Au6In (P4/mmm) / DFT-HSE06 (remark: doubtful: the k-mesh, or the interpolation on it, may be too coarse) / density of states within about 0.4 eV of the Fermi level: 0.273 states/eV per atom
Cs4BeP2 (R-3m), (11-20) surface, 6.0 Å film / DFT-PBEsol / electron affinity: 1.1 eV